Within r2SCAN, BaIn5Y4 (P4/mmm) is found to have a compression modulus of 51 GPa.